Calculated properties

[hybrid DFT (HSE06)] ZnAu3 (space group P-6m2), (11-20) face, 5.8 Å thick layer (remark: doubtful): D(E) averaged from about 0.2 eV below to about 0.2 eV above EF = 0.346 states/eV per atom
[DFT (LDA)] ScLa2Ge2 (space group P4/mbm), (100) face, 14.9 Å thick layer: D(E) averaged from about 0.2 eV below to about 0.2 eV above EF = 0.884 states/eV per atom
[r²SCAN+SOC] Mo8TaTi3 (space group Immm), (001) face, 9.5 Å thick layer: D(E) averaged from about 0.2 eV below to about 0.2 eV above EF = 0.948 states/eV per atom
[DFT (PBEsol)] Hf2Pd2Au, (001) film, about 10 Å thick (on the ordered crystal's own axes): D(E) averaged from about 0.2 eV below to about 0.2 eV above EF = 0.699 states/eV per atom